Calculated properties

compound	space group	functional	energy spacing of the two uppermost valence bands [eV]
CuCo$_{4}$GaS$_{8}$	F-43m	DFT (r2SCAN)	0.00
Sm$_{5}$As$_{2}$O$_{10}$Cl	C2/m	DFT (r2SCAN)	0.27
In4SnS4	Pa-3	r2SCAN+rVV10	0.00
Fr$_{2}$CaH$_{4}$	I4/mmm	DFT (r2SCAN)	0.21
La3CuO2Se3	Pnma	DFT (r2SCAN)	0.07
CsNaS	P4/nmm	r2SCAN+rVV10	0.00
defect zinc-blende Si$_{3}$P$_{4}$	-	DFT (r2SCAN)	0.00
Na$_{2}$BaSiO$_{4}$	I-42m	DFT (r2SCAN)	0.13
Rb4SeS	R-3m	r2SCAN+rVV10	0.00
RaSrF4	I41/amd	DFT (r2SCAN)	0.00
BeInAlSe$_{4}$	I-4	DFT (r2SCAN)	0.00
AgMg$_{2}$InTe$_{4}$	I-42m	r2SCAN+rVV10	0.00
Sc$_{3}$AlO$_{6}$	Cmc2$_{1}$	DFT (r2SCAN)	0.00
BaAgSF	P4/nmm	DFT (r2SCAN)	0.00
NaIF$_{4}$	I4/mcm	DFT (r2SCAN)	0.00
YAgTe$_{2}$	P2$_{1}$/c	r2SCAN+rVV10	0.14